Calculated properties

[r2SCAN] Ba2HfIrO6 (P63/mmc): E_form = -2.76 eV per atom
[r2SCAN] Rb8C2I3Br3 (R-3m): D_calc = 3.51 g/cm^3, formation energy with respect to competing phases = 96 meV per atom, crystal binding energy relative to isolated atoms = 3.12 eV per atom
[r2SCAN+U+rVV10] AgFeO(SeO3) (Pca21): maximum magnetic moment on an individual atom = 3.79 μB, μ_0M_s = 0.00 T, energetic preference for ferromagnetism over the lowest-lying alternative ordering = -196 meV per magnetic atom
[r2SCAN+rVV10] tetragonal SiS2 (I-42d), no spin: D_calc = 2.35 g/cm^3, crystal binding energy relative to isolated atoms = 4.40 eV per atom; vs observed: SiS2 (Ibam): cohesive energy = 4.21 eV per atom (heats of formation); SiS2 (orthorhombic, Ibam): density = 2.02 g/cm³